Simulation summary

SmBi3O4Cl4 in Pmm2; HSE06 (remark: 4f levels left out); calculated band gap: 3.73 eV
beta′-molybdic oxide in P2_1/c, start: r²SCAN; GW (G₀W₀@r2SCAN); calculated band gap: 3.08 eV; vs experimental value: MoO3 (Pnma): band gap = 2.9 eV (crystalline)
Ti7Bi in Cmmm, treated as non-magnetic; r2SCAN+rVV10; calculated band gap: 0.00 eV
CdZn2Se3 in Cc; HSE06; calculated band gap: 2.07 eV
Y8Ir8Si4B in P-1, treated as non-magnetic; r2SCAN; calculated band gap: 0.00 eV
Cu2GeTe2Se in Cc; r2SCAN; calculated band gap: 0.00 eV
PbSn3Te4 in R3m, treated as non-magnetic; HSEsol; calculated band gap: 0.28 eV
Cu4HfTe4 in P-43m; HSE06; calculated band gap: 2.14 eV